First-principles data

According to r2SCAN+rVV10, intermetallic Ir3Au5 (P4/mmm) (cell parameters taken from Ir3Rh5) has a mean density of states in a window of roughly ±0.2 eV centred on E_F of 1.020 states/eV per atom. According to v2-sregTM, lanthanum iridium gallium silicide (La2Ir3GaSi4) (P-4m2) (at 1.5 gigapascals) has a mean density of states in a window of roughly ±0.2 eV centred on E_F of 0.631 states/eV per atom. According to r2SCAN, Mn5Si2Al (I4/mmm) (cell parameters taken from Mn5Ga2Al) (remark: doubtful: it relaxed to a cell whose proportions differ from the given one's by over 8%) has a mean density of states in a window of roughly ±0.2 eV centred on E_F of 0.617 states/eV per atom, a spin polarization P close to the Fermi level of -20.66 %, a maximum local spin moment of 3.689 μB and a m_L (most magnetic element) of 0.013 μB. At the rev-vdW-DF2 level, zirconium tungsten sulfide (ZrWS4) (P2/m) shows a mean density of states in a window of roughly ±0.2 eV centred on E_F of 0.531 states/eV per atom, a polycrystalline shear modulus in the Voigt-Reuss-Hill approximation of 34.63 GPa, a VRH-averaged elastic modulus E of 83.08 GPa and a ν_H of 0.200. At the HSE06 level, Hf2TiSe3Te3 (P3m1) shows a mean density of states in a window of roughly ±0.2 eV centred on E_F of 0.142 states/eV per atom. According to AM05, intermetallic Co3Pt7 (C2/m) has a mean density of states in a window of roughly ±0.2 eV centred on E_F of 1.239 states/eV per atom, a spin polarization P close to the Fermi level of -39.61 % and a maximum local spin moment of 1.873 μB. According to PBEsol, Na6CdSn2 (C2/m) (at 2 GPa) has a mean density of states in a window of roughly ±0.2 eV centred on E_F of 0.152 states/eV per atom. At the HSE06 level, TaAsSe (P4/nmm) (on the lattice of UAsSe) shows a mean density of states in a window of roughly ±0.2 eV centred on E_F of 0.391 states/eV per atom. At the MS1 level, intermetallic CoFe7 (Fm-3m) (remark: doubtful: the cells may be in different spin or electronic states, so their differences needn't come from the stated change) shows a mean density of states in a window of roughly ±0.2 eV centred on E_F of 0.550 states/eV per atom, a spin polarization P close to the Fermi level of -8.48 % and a maximum local spin moment of 0.954 μB. At the HSE06 level, intermetallic Nb6AgAu3 (Amm2) shows a mean density of states in a window of roughly ±0.2 eV centred on E_F of 0.514 states/eV per atom. At the LDA level, SrAu2Sn2 (P4/nmm) (on the lattice of SrAu2Zn2) (remark: doubtful: it relaxed to a cell whose proportions differ from the given one's by over 8%) shows a mean density of states in a window of roughly ±0.2 eV centred on E_F of 0.361 states/eV per atom. According to rVV10, Ga2As2Se3Te3 (P2/m) has a mean density of states in a window of roughly ±0.2 eV centred on E_F of 0.356 states/eV per atom, a polycrystalline shear modulus in the Voigt-Reuss-Hill approximation of 16.46 GPa, a VRH-averaged elastic modulus E of 43.27 GPa, a ν_H of 0.314, a longitudinal sound speed in the polycrystalline material of 3.251 km s⁻¹ and a transverse acoustic velocity v_T in polycrystalline form of 1.692 km s⁻¹. According to PBEsol, strontium aluminum indium oxide (Sr6AlInO2) (Fm-3m) ((001) biaxial strain, ε = -1.5%) has a mean density of states in a window of roughly ±0.2 eV centred on E_F of 0.939 states/eV per atom, a strain energy of 1.571 meV atom⁻¹ and a mean in-plane stress σ_∥ (positive = tensile) of -0.742 GPa. At the PBEsol level, Sc4Zr2Al2SiC (I4/mmm) shows a mean density of states in a window of roughly ±0.2 eV centred on E_F of 0.469 states/eV per atom. According to WC, Pb2TeSe (P4/mmm) has a mean density of states in a window of roughly ±0.2 eV centred on E_F of 0.712 states/eV per atom. At the WC level, TiAl3-type Pd3In shows a mean density of states in a window of roughly ±0.2 eV centred on E_F of 0.441 states/eV per atom and a Fermi velocity averaged over the Fermi surface of 5.928 10⁵ m/s.